Computed values

When SrAuSb (#216) is calculated with r2SCAN+rVV10, the total magnetic moment per atom is 0.00 μB/atom.
When infinite-layer SrCuO2 (P4/mmm) is calculated with HSE, the ΔEf is -1.77 eV per atom.
When Fe2VAl (Fm-3m) is calculated with r²SCAN, the compression modulus is 239 GPa.
We ran r²SCAN on W₃Ni₃BP₂ (#189) and found that its V/N is 11.6 A^3/atom.